Simulation summary

* Cs$_3$O$_8$P$_2$Y (space group #4), Zr$_{Y}$, Wyck. 2a, frac. coords. 0.16 0.15 0.66: r²SCAN with HSE06 band edges transition level ε(+1/0) measured from the VBM 5.21 eV, transition level ε(+1/0) measured down from the CBM 1.04 eV, transition level ε(0/-1) measured from the VBM 6.18 eV, transition level ε(0/-1) measured down from the CBM 0.08 eV
* zinc-blende InP, (Cd$_{In}$–Cd$_{In}$) defect complex: DFT-HSE06 (remark: the host may rearrange around Cd_In–Cd_In(+1)) pair binding energy (p-type limit, E$_F$ = E$_v$, positive means attraction) 0.12 eV